{"formula": "amorphous In-Ga-Zn oxide (In:Ga:Zn = 2:2:1)", "case": "O atom (bonded to 2 In and 1 Zn at 1.88 to 2.15 Å), defect-free, quenched sample 7", "xc": "HSE06 on r2SCAN geometries", "remark": "such values missed their lab check; a learned potential made the glass", "quadrupole coupling C_Q of ¹⁷O [MHz]": 3.98}
{"formula": "amorphous phase of In-Ga-Zn-O with 2:1:1 cation stoichiometry", "case": "O atom (bonded to 2 Ga and 1 Zn; 3.44 Å from the defect) at interstitial H (charge +1; as a hydroxyl; nearest metals Zn at 2.3 Å, Zn at 2.3 Å, In at 2.6 Å, Ga at 2.8 Å and In at 3.0 Å)", "xc": "r2SCAN", "remark": "such values missed their lab check; a learned potential made the glass", "quadrupole coupling C_Q of ¹⁷O [MHz]": 4.13, "field-gradient asymmetry η": 0.31}
{"formula": "amorphous InGaZnO4 (cooled at 270 K/ps)", "case": "O atom (bonded to 3 In and 1 Zn at 2.03 to 2.30 Å), defect-free, quenched sample 3", "xc": "LAK on r2SCAN geometries", "remark": "such values missed their lab check; a learned potential made the glass", "quadrupole coupling C_Q of ¹⁷O [MHz]": -1.37}
{"formula": "amorphous In-Ga-Zn oxide (In:Ga:Zn = 3:1:1)", "case": "O atom (bonded to 2 In, 1 Ga and 1 Zn; 3.16 Å from the defect) at interstitial H (charge +1; as a hydroxyl; nearest metals Zn at 2.4 Å, In at 2.6 Å, Ga at 2.7 Å, In at 3.1 Å and In at 3.1 Å)", "xc": "r2SCAN", "remark": "such values missed their lab check; a learned potential made the glass", "quadrupole coupling C_Q of ¹⁷O [MHz]": -2.52, "field-gradient asymmetry η": 0.52}
{"formula": "amorphous Ga2O3", "case": "O atom (bonded to 3 Ga at 1.84 to 2.04 Å), pristine structure from quench run 1", "xc": "LAK on r2SCAN geometries", "remark": "such values missed their lab check; a learned potential made the glass", "quadrupole coupling C_Q of ¹⁷O [MHz]": 5.79}
{"formula": "amorphous phase of In-Ga-Zn-O with 5:1:3 cation stoichiometry", "case": "O atom (bonded to 2 In and 2 Zn; 2.71 Å from the defect) at an O vacancy (charge +2; the missing O was bonded to 3 In and 1 Zn; nearest metals In at 2.3 Å, In at 2.7 Å, Zn at 2.7 Å, In at 2.8 Å and In at 3.4 Å)", "xc": "HSE06 on r2SCAN geometries", "remark": "such values missed their lab check; a learned potential made the glass; includes a lasting rearrangement of the glass; the sign means little, as η is near 1", "quadrupole coupling C_Q of ¹⁷O [MHz]": 2.07}
{"formula": "amorphous In-Ga-Zn oxide (In:Ga:Zn = 1:1:4)", "case": "O atom (bonded to 1 In and 3 Zn at 1.93 to 2.13 Å), defect-free, quenched sample 2", "xc": "r2SCAN", "remark": "such values missed their lab check; a learned potential made the glass", "quadrupole coupling C_Q of ¹⁷O [MHz]": 2.57, "field-gradient asymmetry η": 0.77}
{"formula": "non-crystalline Ga-Zn oxide of metal composition Ga:Zn = 1:2", "case": "O atom (bonded to 2 Ga; 3.91 Å from the defect) at interstitial H (charge +1; as a hydroxyl; nearest metals Ga at 2.4 Å, Zn at 2.5 Å, Zn at 2.5 Å, Zn at 2.6 Å and Zn at 2.8 Å)", "xc": "LAK on r2SCAN geometries", "remark": "such values missed their lab check; a learned potential made the glass; includes a lasting rearrangement of the glass; the sign means little, as η is near 1", "quadrupole coupling C_Q of ¹⁷O [MHz]": 4.24}
{"formula": "amorphous In-Ga oxide (In:Ga = 2:1)", "case": "O atom (bonded to 3 In and 1 Ga; 3.12 Å from the defect) at an O vacancy (charge 0; the missing O was bonded to 2 In and 1 Ga; nearest metals In at 1.7 Å, In at 1.7 Å, Ga at 2.6 Å, Ga at 3.1 Å and Ga at 3.3 Å)", "xc": "LAK on r2SCAN geometries", "remark": "such values missed their lab check; a learned potential made the glass; it may ionize in a larger cell", "quadrupole coupling C_Q of ¹⁷O [MHz]": -2.53}
{"formula": "amorphous phase of In-Ga-Zn-O with 1:4:1 cation stoichiometry", "case": "O atom (bonded to 3 Ga; 3.96 Å from the defect) at an O vacancy (charge 0; the missing O was bonded to 1 In and 2 Ga; nearest metals Ga at 1.3 Å, Ga at 1.7 Å, In at 2.5 Å, Ga at 3.1 Å and Ga at 3.4 Å)", "xc": "r2SCAN", "remark": "such values missed their lab check; a learned potential made the glass", "quadrupole coupling C_Q of ¹⁷O [MHz]": 4.98, "field-gradient asymmetry η": 0.58}
{"formula": "amorphous phase of In-Ga-Zn-O with 4:1:1 cation stoichiometry", "case": "O atom (bonded to 2 In and 2 Zn; 2.55 Å from the defect) at an O vacancy (charge +2; the missing O was bonded to 2 In, 1 Ga and 1 Zn; nearest metals Ga at 2.3 Å, In at 2.3 Å, In at 2.5 Å, Zn at 2.7 Å and In at 3.6 Å)", "xc": "LAK on r2SCAN geometries", "remark": "such values missed their lab check; a learned potential made the glass; includes a lasting rearrangement of the glass", "quadrupole coupling C_Q of ¹⁷O [MHz]": 2.03}
{"formula": "amorphous In-Ga-Zn oxide (In:Ga:Zn = 10:1:1)", "case": "O atom (bonded to 3 In; to 3 In and 1 Zn without the defect; 2.75 Å from the defect) at an O vacancy (charge 0; the missing O was bonded to 3 In; nearest metals In at 1.8 Å, In at 2.3 Å, In at 2.3 Å, In at 3.1 Å and In at 3.6 Å)", "xc": "r2SCAN", "remark": "such values missed their lab check; a learned potential made the glass; it may ionize in a larger cell", "quadrupole coupling C_Q of ¹⁷O [MHz]": 3.27, "field-gradient asymmetry η": 0.08}
{"formula": "non-crystalline In-Zn oxide of metal composition In:Zn = 2:1", "case": "O atom (bonded to 2 In and 2 Zn; 3.47 Å from the defect) at interstitial H (charge -1; as a hydroxyl; nearest metals Zn at 2.6 Å, In at 2.7 Å, In at 2.8 Å, Zn at 2.9 Å and In at 3.1 Å)", "xc": "r2SCAN", "remark": "such values missed their lab check; a learned potential made the glass; it may ionize in a larger cell; metals trap two of the electrons, and in HSE06 such forms are almost never as stable as charge +1", "quadrupole coupling C_Q of ¹⁷O [MHz]": 3.17, "field-gradient asymmetry η": 0.15}
{"formula": "non-crystalline In-Ga oxide of metal composition In:Ga = 3:1", "case": "O atom (bonded to 4 In; 2.77 Å from the defect) at an O vacancy (charge 0; the missing O was bonded to 3 In; nearest metals In at 1.7 Å, In at 2.0 Å, In at 2.1 Å, In at 3.7 Å and In at 3.7 Å)", "xc": "HSE06 on r2SCAN geometries", "remark": "such values missed their lab check; a learned potential made the glass; the structure isn't a minimum in HSE06; it may ionize in a larger cell", "quadrupole coupling C_Q of ¹⁷O [MHz]": -2.94}
{"formula": "amorphous phase of In-Ga-Zn-O with 1:3:2 cation stoichiometry", "case": "O atom (bonded to 3 Ga; 3.02 Å from the defect) at interstitial H (charge -1; as H on metal; nearest metals Ga at 1.6 Å, Zn at 1.8 Å, Ga at 3.0 Å, Ga at 3.3 Å and Zn at 3.4 Å)", "xc": "r2SCAN", "remark": "such values missed their lab check; a learned potential made the glass; usually not the lowest form at this charge", "quadrupole coupling C_Q of ¹⁷O [MHz]": 6.01, "field-gradient asymmetry η": 0.61}
{"formula": "amorphous phase of In-Ga-Zn-O with 3:1:2 cation stoichiometry", "case": "O atom (bonded to 2 In and 1 Ga; 3.46 Å from the defect) at an O vacancy (charge 0; the missing O was bonded to 1 In, 1 Ga and 2 Zn; nearest metals Ga at 1.7 Å, In at 1.9 Å, Zn at 2.4 Å, Zn at 2.9 Å and Zn at 2.9 Å)", "xc": "HSE06 on r2SCAN geometries", "remark": "such values missed their lab check; a learned potential made the glass; includes a lasting rearrangement of the glass", "quadrupole coupling C_Q of ¹⁷O [MHz]": 4.74}
{"formula": "non-crystalline Ga-Zn oxide of metal composition Ga:Zn = 5:1", "case": "O atom (bonded to 1 Ga and 2 Zn; to 2 Ga and 1 Zn without the defect; 3.67 Å from the defect) at interstitial H (charge -1; as a hydroxyl; nearest metals Ga at 2.3 Å, Ga at 2.4 Å, Ga at 2.4 Å, Ga at 2.9 Å and Ga at 3.0 Å)", "xc": "HSE06 on r2SCAN geometries", "remark": "such values missed their lab check; a learned potential made the glass; metals trap two of the electrons, and in HSE06 such forms are almost never as stable as charge +1", "quadrupole coupling C_Q of ¹⁷O [MHz]": 3.65}
{"formula": "amorphous In2O3", "case": "O atom (neighbours In at 2.04 Å (which has 5 O), In at 2.24 Å (5 O), In at 2.26 Å (6 O), In at 2.29 Å (7 O); 2.7 Å from the defect) at an O vacancy (charge 0; the missing O was bonded to 4 In; nearest metals In at 1.6 Å, In at 1.8 Å, In at 2.4 Å, In at 2.5 Å and In at 3.7 Å)", "xc": "HSE06 on r2SCAN geometries", "remark": "such values missed their lab check; a learned potential made the glass", "quadrupole coupling C_Q of ¹⁷O [MHz]": 3.60, "field-gradient asymmetry η": 0.34}
{"formula": "amorphous phase of In-Ga-Zn-O with 2:3:1 cation stoichiometry", "case": "O atom (bonded to 1 In, 2 Ga and 1 Zn at 1.87 to 2.09 Å), pristine structure from quench run 2", "xc": "HSE06 on r2SCAN geometries", "remark": "such values missed their lab check; a learned potential made the glass", "quadrupole coupling C_Q of ¹⁷O [MHz]": 2.19}
{"formula": "amorphous phase of In-Ga-Zn-O with 1:3:6 cation stoichiometry", "case": "O atom (bonded to 1 Ga and 2 Zn; 1.78 Å from the defect) at interstitial H (charge +1; as a hydroxyl; nearest metals Zn at 2.4 Å, Zn at 2.5 Å, Zn at 2.5 Å, Zn at 2.6 Å and Ga at 2.8 Å)", "xc": "LAK on r2SCAN geometries", "remark": "such values missed their lab check; a learned potential made the glass", "quadrupole coupling C_Q of ¹⁷O [MHz]": -3.40}
{"formula": "amorphous phase of In-Ga-Zn-O with 2:1:3 cation stoichiometry", "case": "O atom (bonded to 1 In, 1 Ga and 2 Zn; 3.47 Å from the defect) at interstitial H (charge +1; as a hydroxyl; nearest metals In at 2.3 Å, Zn at 2.5 Å, In at 2.6 Å, Zn at 3.0 Å and In at 3.1 Å)", "xc": "r2SCAN", "remark": "such values missed their lab check; a learned potential made the glass", "quadrupole coupling C_Q of ¹⁷O [MHz]": -1.01, "field-gradient asymmetry η": 0.56}
{"formula": "amorphous Ga-Zn oxide (Ga:Zn = 1:1)", "case": "O atom (bonded to 2 Ga and 1 Zn; 2.79 Å from the defect) at an O vacancy holding one H (charge -1; as H on metal; the missing O was bonded to 2 Ga and 2 Zn; nearest metals Ga at 1.3 Å, Zn at 1.8 Å, Zn at 2.1 Å, Zn at 3.2 Å and Zn at 3.4 Å)", "xc": "r2SCAN", "remark": "such values missed their lab check; a learned potential made the glass; metals trap two of the electrons, and in HSE06 such forms are almost never as stable as charge +1; the sign means little, as η is near 1", "quadrupole coupling C_Q of ¹⁷O [MHz]": 4.73, "field-gradient asymmetry η": 0.92}
{"formula": "amorphous phase of In-Ga-Zn-O with 1:1:2 cation stoichiometry", "case": "O atom (bonded to 2 In and 1 Ga at 1.85 to 2.22 Å), pristine structure from quench run 6", "xc": "r2SCAN with semicore states", "remark": "such values missed their lab check; a learned potential made the glass", "quadrupole coupling C_Q of ¹⁷O [MHz]": 5.83}
{"formula": "non-crystalline In-Zn oxide of metal composition In:Zn = 1:1", "case": "O atom (bonded to 1 In and 3 Zn; 3.42 Å from the defect) at interstitial H (charge -1; as a hydroxyl; nearest metals Zn at 2.4 Å, Zn at 2.4 Å, Zn at 2.5 Å, In at 2.7 Å and In at 3.0 Å)", "xc": "r2SCAN", "remark": "such values missed their lab check; a learned potential made the glass; it may ionize in a larger cell; metals trap two of the electrons, and in HSE06 such forms are almost never as stable as charge +1; the sign means little, as η is near 1", "quadrupole coupling C_Q of ¹⁷O [MHz]": 0.95, "field-gradient asymmetry η": 0.94}